DFT results

| formula | symmetry | method | result |
|---|---|---|---|
| LiInP2O7 | P21 | r²SCAN | electron density of states mass 0.55 m_e; effective density of conduction states at 300 K 1e+19 per cm³; distance to the next conduction band 1.76 eV; hole mass 11 m_e; hole density of states mass 13 m_e; effective density of valence states at 300 K 1.2e+21 per cm³ |
| KNaSeO4 | I-4 | r²SCAN | mean Bader basin volume (K) 22.0 Å³; mean Bader basin volume (Na) 9.5 Å³; mean Bader basin volume (Se) 8.6 Å³; mean Bader basin volume (O) 20.6 Å³ |
| DyCo2Si2 | I4/mmm | r²SCAN | permittivity at 633 nm (ε1) -2.7; permittivity at 633 nm (ε2) 14 |
| KNaNbOF5 | P4/nmm | HSE06 | theoretical band gap 6.5 eV |
| TaRuGe | Ima2 | r²SCAN | mean Bader charge (Ta) 1.30 e; mean Bader charge (Ru) -0.69 e; mean Bader charge (Ge) -0.60 e |
| KCoMoCl6 | C2 | r2SCAN+U+rVV10 | nearest neighbours (Co–Cl) 2.45 Å; nearest neighbours (Mo–Cl) 2.47 Å; nearest neighbours (K–Cl) 3.07 Å |
| ZnIrF6 | P-31c | r²SCAN | volume 12 Å³/atom |
| Y2Au3Al5 | Cmc2_1 | r²SCAN | mean Bader charge (Y) 1.65 e; mean Bader charge (Au) -3.26 e; mean Bader charge (Al) 1.29 e |
| Ni2SeS | Cmm2 | r²SCAN | resistivity times mean free path along worst axis 13.2 ×10⁻¹⁶ Ω m² |
| Sr4CaMg5 | P4/mmm | r²SCAN | shear modulus 13.1 GPa; Young's modulus 32.7 GPa; Poisson ratio 0.25; density 2.37 g/cm³; hydrostatic bulk modulus 21.5 GPa; universal anisotropy index 2.2 |
| V4RuGa | P4/mmm | r²SCAN | bulk modulus 186 GPa |
| Pt2HfGe | Cmcm | r²SCAN | states at the Fermi level 0.42 per eV per atom |
| TlCr(SeO4)2 | P-3 | r2SCAN shifted to the HSE06 gap | refractive index at long wavelengths 1.82; electronic permittivity 3.32; refractive index at 589 nm 1.85; birefringence at long wavelengths 0.006; birefringence at 589 nm 0.008; Abbe number 40 |
| In5SnBi | P4/mmm | r²SCAN | width of hyperbolic range 0.00 eV; mean interband ε2 from 800 to 2500 nm 75 |
| TlSc2IO8 | Cmmm | r²SCAN | electron mass (along a) 0.25 m_e; electron mass (along c) 0.43 m_e; electron mass (along b) 0.53 m_e |
| Y4SnSb2Se | P2/m | r2SCAN+rVV10 | plasma frequency 2.07 eV; rms Fermi velocity 5.71 ×10⁵ m/s; resistivity times mean free path 69.7 ×10⁻¹⁶ Ω m²; lowest plasma frequency 1.82 eV; highest plasma frequency 2.33 eV; resistivity times mean free path along best axis 60.9 ×10⁻¹⁶ Ω m² |